Task: estimate the PET-MAD corrected by r2SCAN, by classical dynamics at 300 K result for NaTaN2 [R3] (temperature: 1200).
Answer: linear thermal expansion at 300 K in dynamics under a potential corrected by DFT 11.7 10⁻⁶/K

Q: What does PET-MAD corrected by r2SCAN, by classical dynamics at 300 K give for CTa2 [P6_3mc, hexagonal] (temperature: 1600)?
A: The linear thermal expansion at 300 K in dynamics under a potential corrected by DFT is 5.9 10⁻⁶/K.

Task: estimate the PET-OMat corrected by r2SCAN, by classical dynamics at 300 K result for B6Nd [Pm-3m, cubic] (temperature: 1600).
Answer: linear thermal expansion at 300 K in dynamics under a potential corrected by DFT 9.7 10⁻⁶/K